A Ga atom (bonded to 5 O; 2.27 Å from the defect) at interstitial H (charge +1; as a hydroxyl; nearest metals Zn at 2.2 Å, Ga at 2.3 Å, Zn at 2.4 Å, Zn at 2.6 Å and Ga at 2.6 Å) in a-GaZnO (Ga:Zn = 1:1) was studied in HSE06 on r²SCAN geometries (remark: such values missed their lab check; a learned potential made the glass), where its ⁷¹Ga quadrupolar coupling constant C_Q equals -10.7 MHz.

Within hybrid DFT (HSE06), B on Mg's site next to B on Mg's site in MgO (space group Fm-3m) (charge -1, spin 1/2, about C2v symmetry, nucleus: Mg with 6 O at 2.05 to 2.20 Å, 2.7 Å from the atom with the most spin, mean of 4 alike) (remark: the isotropic part lacks core polarization) is found to have an isotropic part of the ²⁵Mg hyperfine tensor of 0.93 MHz and a b(²⁵Mg) = (A∥ − a)/2 of -0.12 MHz.

Within BEEF-vdW on rescaled rev-vdW-DF2 geometries, outward diffusion of O at the Al/Co-terminated CoAl(110) surface (the most weakly bound atom of an adsorbed layer of 10.3 O atoms/nm² (7 per cell), with the others left on the surface, from its most stable site 2.15 to 4.3 Å deep to that up to 2.15 Å deep) (remark: not checked against measurements; magnetic, but relaxed without spin; not the effective barrier, as the route passes a lower minimum that would trap the atom) is found to have a saddle-point energy relative to the initial site, ZPE not included of 0.13 eV.

Within ωB97M-V//r²SCAN+rVV10, the reaction PH3(g) + CH3* → PH2* + CH4(g) (exchange with a surface group; the molecule's H atom bonds to the surface group's C atom, and the rest of the molecule stays on the surface) at a surface Ga atom on otherwise clean GaSb(110) surface (H on an adjacent Sb, 1.58 nm² surface cell) (remark: not checked against measurements) is found to have an activation barrier from the adsorbed state of 1.50 eV, an energy of the transition state above the separated reactants of 0.65 eV and a barrier for the back reaction of the adsorbed products of 1.60 eV.

The ligand transfer F* + NbCl5 → Cl* + NbFCl4, which hands Cl to a top Al atom (originally bonded to 5 F) on 5-coordinate surface site on α-AlF3(01-12) (surface unit cell of 1.92 nm²) was studied in HSE06-D3(BJ)//r²SCAN+rVV10 (remark: not checked against measurements), where its most strongly bound state energy found, relative to the isolated reactants equals -1.97 eV.

Se on O's site in α-TeO2 (space group P41212) was studied in DFT (r2SCAN), where its Bader charge of the Se atom in charge state +4 equals 1.16 e, its Bader charge of the Se atom in charge state +2 equals 0.22 e, its Bader charge of the Se atom in charge state 0 equals -0.53 e and its Bader charge of the Se atom in charge state -2 equals -0.56 e.

rhombohedral Sb2Te3 (space group R-3m) (tetradymite structure, uniaxial tensile stress along [2-1-10]) was studied in r²SCAN+rVV10 (remark: past the first instability in r2SCAN+rVV10), where its true stress at 7.5% tensile strain equals 3.53 GPa, its true stress at 10% tensile strain equals 4.42 GPa, its true stress at 12.5% tensile strain equals 4.85 GPa, its true stress at 13.8% tensile strain equals 4.93 GPa, its true stress at 15% tensile strain equals 5.08 GPa and its true stress at 17.5% tensile strain equals 5.77 GPa.

Within binary-encounter-Bethe (BEB) theory on G0W0 levels//ωB97X-D3(BJ), gaseous SiH2(NCO) (name: dihydrido(isocyanato)silicon) (remark: not checked against measurements) is found to have a total electron-impact ionization cross section Q_ion(10 eV) of 0.130 Å², a total electron-impact ionization cross section Q_ion(12 eV) of 0.397 Å², a total electron-impact ionization cross section Q_ion(15 eV) of 1.20 Å², a total electron-impact ionization cross section Q_ion(20 eV) of 2.99 Å², a total electron-impact ionization cross section Q_ion(30 eV) of 5.74 Å² and a total electron-impact ionization cross section Q_ion(50 eV) of 8.02 Å².

Within PBEsol ΔSCF on r²SCAN+rVV10 geometries, a Hf atom (in C3H8HfN; bonded to N, and to 4 O of the surface) of the adsorbed product of the step O-H* + (O)2Hf(NEtMe)2* → (O)3Hf(NEtMe)* + HNEtMe (earlier: Hf(NEtMe)4 binds at O-H and loses NEtMe as HNEtMe, then the grafted group loses NEtMe as HNEtMe to another O-H) on monoclinic HfO2(001) hydroxylated to 7.6 bridged OH groups/nm² (surface coverage 0.95 nm⁻²) (remark: its lab check passed, but had no case like this; its calibration, in a metal, may not carry over; the product may have lower forms; less sure for a transition metal in a compound) is found to have a Hf 4f7/2 core-level binding energy (CLBE, from the surface's pre-adsorption vacuum level, aligned to one measured peak) of 20.63 eV.

A pair made of aluminum-site zirconium and aluminum-site beryllium in 2H-AlN (charge +1, spin 1/2, about C1 symmetry, nucleus: Zr with 5 N at 2.02 to 2.90 Å, part of the defect, 3.79 Å from the atom with the most spin) was studied in hybrid DFT (HSE06) (remark: the isotropic part is numerically unsure by about 3 MHz; the isotropic part lacks core polarization), where its smallest-magnitude principal value of the ⁹¹Zr hyperfine tensor equals -0.11 MHz, its ⁹¹Zr principal hyperfine coupling constant of intermediate magnitude equals 0.46 MHz and its largest-magnitude principal value of the ⁹¹Zr hyperfine tensor equals 0.54 MHz.

interstitial O near the interface of Si2N2O on Si(001) (0.3 Å into the Si from interface 2, bonded to 2 Si at charge 0, bonded to 2 Si at charge -2) was studied in TASK (remark: one site in one model; one charge is only metastable; its rebonding leaves an atom further out short of a bond; the defect moves or rebonds away from this site; the same calculation in HSE06 missed its lab check), where its ε(0/-1) − E_VBM, Si equals 2.32 eV.

The mean spectrum of 8 random O atoms in In-Ga-Zn oxide (amorphous, 5:1:3 metal atomic ratio) (no defects, quench #6, broadening = 1 eV, energy calibrated to expt. ZnO peak) was studied in LAK with a full core hole on r²SCAN geometries (remark: not checked against measurements; a learned potential made the glass), where its O K-edge absorption cross section at the 1st of 2 peaks equals 0.87 Mb and its oxygen K-edge photoabsorption cross section at peak 2 of 2 equals 0.75 Mb.

the bond scission of adsorbed SiF(CH3)2 that gives Si(CH3)2* and F* on platinum (111) was studied in harmonic transition-state theory on optB88-vdW//rev-vdW-DF2 (remark: the same calculation in rev-vdW-DF2 missed its lab check on barriers), where its lg(k_fwd/s⁻¹) at 200 °C equals -4.0, its lg(k_fwd/s⁻¹) at 300 °C equals -1.1, its lg(k_fwd/s⁻¹) at 400 °C equals 1.0 and its base-10 logarithm of the per-site reverse rate constant in s⁻¹ at 300 °C and unit coverages equals 11.8.

initially bare Si(111), with adatoms and rest atoms (2×2), after adsorbing 10.4 Cl per nm² (1.53 nm² cell) was studied in r²SCAN+rVV10 (remark: a rebuilt layer, which a real surface needn't reach; from a provisional projection), where its mean ICOHP for Cl-Si pairs where the added Cl binds to 1 Si equals -7.16 eV and its ICOBI bond index of the Cl–Si bonds, averaged over added Cl with Si coordination number 1 equals 0.90.

A neutral Zn atom on Al's site in bare AlSb(110) surface (surface cell area 1.61 nm²) was studied in HSE06-D3(BJ)//r²SCAN+rVV10 (remark: r2SCAN+rVV10 missed its lab check; its electronic state is in doubt), where its ΔE_seg from layer 6 to the surface layer, negative when the atom prefers the surface layer equals -0.60 eV, its segregation energy, 6th atomic layer → 2nd atomic layer (negative = favourable) equals 0.01 eV, its E(layer 3) − E(layer 6) equals -0.05 eV and its segregation energy from layer 6 to layer 4, negative if favorable equals -0.02 eV.

Within RPBE, a lone Zn adatom at a square-microfaceted A step on Os(0001) (remark: the same calculation in r2SCAN+rVV10 missed its lab check on metal adatoms) is found to have an adatom adsorption energy at the lower step edge, referenced to the isolated atom (negative if bound) of -1.950 eV.

Within binary-encounter-Bethe (BEB) theory on G0W0 levels//ωB97X-D3(BJ), gaseous Ti(SH) (name: (sulfanyl)titanium) (remark: not checked against measurements) is found to have a Maxwell-averaged electron ionisation rate coefficient ⟨σv⟩ at T_e = 2 eV of 1.3e-15 m³/s, a Maxwell-averaged electron ionisation rate coefficient ⟨σv⟩ at T_e = 3 eV of 6.4e-15 m³/s, a Maxwell-averaged electron ionisation rate coefficient ⟨σv⟩ at T_e = 5 eV of 2.7e-14 m³/s and a Maxwell-averaged electron ionisation rate coefficient ⟨σv⟩ at T_e = 10 eV of 1e-13 m³/s.

Within r²SCAN+rVV10, ZrO2:La,Cl (P21/c monoclinic) with 6.25% cation-site La and 3.12% anion-site Cl (stress-free, Zr30La2O62Cl2 SQS supercell, one configuration) is found to have an ECN of La of 6.4, an average bond length l_av of La of 2.384 angstrom, an ECN of Zr of 6.6, an average bond length l_av of Zr of 2.149 angstrom, an ECN of O of 3.4 and an average bond length l_av of O of 2.154 angstrom.

migration of the F atom deeper into PtSi at its Si-terminated (011) surface (b < a < c setting, least strongly bound atom of a 10.1 nm⁻² F adlayer (8/cell), the rest staying adsorbed, lowest-energy surface site → lowest-energy site ≤ 2.37 Å deep) was studied in RPBE + harmonic transition-state theory on rescaled rev-vdW-DF2 geometries and vibrations (remark: not checked against measurements; the layer reconstructs the surface, and other reconstructions may be lower; metastable, as a structure with a displaced host atom lies lower; the saddle leads to a state with a displaced host atom; the saddle leads to a state with another adatom moved), where its log₁₀(k/s⁻¹) at 200 °C equals -22.0, its log₁₀(k/s⁻¹) at 300 °C equals -15.8 and its log₁₀(k/s⁻¹) at 400 °C equals -11.5.

The reaction Sn-O + H2 → Sn-H + H-O of one molecule with one Sn-O bond in a-ZnSnO3 (one bond selected for low product energy, r = 1.96 Å, CN(attacked Sn) = 5 O, CN(leaving O) = 1 Sn + 2 Zn, angles to the bond at the leaving atom 110° and 112°) was studied in rev-vdW-DF2 on r²SCAN+rVV10 geometries (remark: not checked against measurements; a learned potential made the glass; the search is unsure in glasses with a metal), where its initial-state energy (molecule next to the bond) referenced to the free gas and the bare glass equals 0.69 eV.

the reaction SiH3N(CH3)2* → SiH2N(CH3)2* + H* on Si-terminated IrSi(011) (axes b < a < c) precovered with 2.5 CH2CHCH2 per nm² (1.57 nm² surface supercell) was studied in r²SCAN+rVV10//rev-vdW-DF2 (remark: the same calculation in rev-vdW-DF2 missed its lab check on clean surfaces' barriers; the layer rearranges into a higher form than its reference, and a lower one may exist; the clean surface's value is doubtful), where its ΔE_TS relative to the clean surface (gas-phase reference for both) equals 1.31 eV.

Within ωB97M-V//PBE0-D3(BJ), the gas-phase reaction CuCp(PMe3) → CuCp + PMe3 (remark: this method missed its lab check; unsure, as CCSD(T) disagrees) is found to have a Gibbs free energy of reaction at 700 K and 1 bar of 100 kJ/mol.

Oxygen-site carbon in HfZrO4 (space group Pc) (O position, neighbour shell 2 Hf + 2 Zr averaging 2.19 Å, spin moment 0 μB at q = +2, 1 μB at q = +1, metastable at q = +1) was studied in HISS (remark: it has rearranged away from the named sites; one charge is never the lowest (negative U); such barriers missed their lab check, and real ones can be far lower), where its Marcus barrier for conduction-band electron capture by the +2 charge state equals 0.02 eV.

the association complex formed by CoCl2 and SiH2I2 in the gas phase before they exchange ligands to yield CoClI and SiH2ClI (2S + 1 = 4) was studied in ωB97X-D3(BJ), where its r_Si–Cl (bond formed during the reaction) equals 3.61 angstrom and its Mayer bond order of the Si–Cl bond formed in the reaction equals 0.04.